Compound	Symmetry	Method	Result
Cr$_{2}$Cu$_{5}$O$_{10}$	P$\bar{1}$, No. 2	r2SCAN+U	elastic stiffness C11 111 GPa; elastic stiffness C12 63.9 GPa; elastic stiffness C13 56.7 GPa; elastic stiffness C22 102 GPa; elastic stiffness C23 61.0 GPa; elastic stiffness C33 127 GPa
Al$_{3}$Au$_{2}$Hf$_{2}$RhZr	Amm2, No. 38	r²SCAN	heat of formation -0.79 eV/atom
ordered Mg$_{0.5}$Cd$_{0.5}$GeP$_{2}$	I$\bar{4}$, No. 82	r2SCAN shifted to the HSE06 gap	long-wavelength refractive index 3.02; clamped-ion dielectric permittivity ε(∞) 9.13; RI at 589 nm 3.48; birefringence in the long-wavelength limit 0.018; birefringence Δn at 589 nm 0.087; direct-transition absorption onset at α = 1 × 10⁴ cm⁻¹ 2.32 eV
Cd2SnO4	Pbam	r2SCAN shifted to the HSE06 gap	long-wavelength refractive index 2.07; clamped-ion dielectric permittivity ε(∞) 4.30; RI at 589 nm 2.16; birefringence in the long-wavelength limit 0.016; birefringence Δn at 589 nm 0.011; direct-transition absorption onset at α = 1 × 10⁴ cm⁻¹ 2.79 eV
Co$_{4}$MgO$_{8}$	C2/m, No. 12	r2SCAN+U	G-modulus 70.8 GPa; tensile modulus 176 GPa; Poisson's ratio (μ) 0.24; mass density 4.91 g/cm3; K 99.9 GPa; universal anisotropy factor A$_{U}$ 2.1
BaCl$_{4}$Zn	Pnna, No. 52	r2SCAN+rVV10	energy offset between the first and second valence bands 0.01 eV
IrNiSi	Pnma, No. 62	r²SCAN	L* 79; CIE a* 3; b* coordinate in CIELAB colour space 3; CIELAB chroma C* 4
Ca4AgGa3	Pmm2	r²SCAN	⟨q$_{Bader}$⟩(Ca) 1.34 e; ⟨q$_{Bader}$⟩(Ag) -1.41 e; ⟨q$_{Bader}$⟩(Ga) -1.32 e
Nb4SnGeC2	P-6m2	r²SCAN	wavelength of the dip in reflectivity 480 nm; reflectance at the dip 46 %
IrSnY	Pnma, No. 62	r²SCAN	elastic stiffness C44 55.4 GPa; elastic stiffness C55 17.6 GPa; elastic stiffness C66 39.5 GPa
ordered LiMg$_{0.5}$Cd$_{0.5}$As	P$\bar{4}$m2, No. 115	r²SCAN	heat of formation -0.74 eV/atom
In$_{3}$Ir$_{2}$Mg$_{3}$Pt	P$\bar{6}$2m, No. 189	r²SCAN	400–700 nm absorption cross section per volume of a sphere in water in the small-particle limit 21 μm²/μm³; 700–1350 nm absorption cross section per volume of a sphere in water in the small-particle limit 5.5 μm²/μm³